Q: What does PBE give for W6Mn6B [Fd-3m]?
A: The largest spin moment on one atom is 0.530 μB.

Task: estimate the PBE result for Zn2Sc2O5 [P6_3/mmc] (-1.5% biaxial strain in the (11-20) plane).
Answer: strain normal to the (11-20) plane 1.502 %

Task: estimate the MACE-MPA-0 (machine-learned potential) result for Ba3SnTi2O9 [P4/mmm].
Answer: volume 14 Å³ per atom

Q: What does vdW-DF-cx give for PtCrSTe [R3m]?
A: The density of states within about 0.2 eV of the Fermi level is 0.476 states/eV per atom, the mean Fermi velocity is 3.937 10⁵ m/s, the spin polarisation near the Fermi level is 63.88 % and the largest spin moment on one atom is 2.812 μB.